DFT results

## V3W2 (space group R-3m)
PBEsol+DMFT results
largest local d moment surviving at long times in the paramagnet: 0.217 Bohr magnetons
largest instantaneous d-shell magnetic moment: 1.849 Bohr magnetons
quasiparticle mass renormalization: 1.198

## Al6P2AsSb3 (space group P3m1, no. 156), ε_biax = -3% in the (11-20) plane
HISS results
calculated bandgap: 0.72 eV